| formula | system | method | remark | net growth per cycle of ruthenium at a deposition temperature of 100 °C [atoms/nm²] | net growth per cycle of ruthenium at a deposition temperature of 200 °C [atoms/nm²] | net growth per cycle of ruthenium at a deposition temperature of 300 °C [atoms/nm²] |
|---|---|---|---|---|---|---|
| Ru(CH2CHCH2)2(cod)/H2O thermal ALD process for Ru on Ru(0001) | doses: 10 Pa for 2 s then 100 Pa for 10 s, with 5 s purges, cod: 1,5-cyclooctadiene | a mean-field microkinetic model on r2SCAN+rVV10//rev-vdW-DF2 (worse than guessing on published processes) | this model missed its lab check; the model has no sink for the precursor's carbon, so any that stays limits growth; no growth of Ru, with solid C favoured; that may be false, as this functional puts deposition too far uphill | 0.00 | 0.00 | 0.00 |